DFT results

compound, symmetry, case, theory, remark, surface energy σ [J/m2]
AsGaIn2Sb2, "Imm2, No. 44", "(010)-oriented surface, film 19.9 angstroms in thickness", GGA-PBEsol, -, 0.5
BGaP2, "P3m1, No. 156", "(11-20)-oriented surface, film 5.2 angstroms in thickness", RPBE, doubtful: it includes the strain energy of another functional's geometry, 0.4
AlAsGaP, "P3m1, No. 156", "(11-20)-oriented surface, film 5.9 angstroms in thickness", DFT-LDA, doubtful: it includes the strain energy of another functional's geometry, 0.9
HfZr2CN2, Immm, "(001) surface, 19.6 Å film", r²SCAN+rVV10, doubtful: it includes the strain energy of another functional's geometry, 2.7
TiAl2, I41/amd, "(001) surface, 6.1 Å film", PET-OMAD-S (machine-learned potential), -, 1.7
CN2Ta3, "Amm2, No. 38", "(010)-oriented surface, film 13.8 angstroms in thickness", PET-OMAD-S (machine-learned potential), -, 3.2
ZnPt, P213, "(001) surface, 9.7 Å film", PET-OMat-S (machine-learned potential), -, 1.1
HfTi, "C2, No. 5", "(100)-oriented surface, film 14.4 angstroms in thickness", PET-OMat-S (machine-learned potential), -, 1.8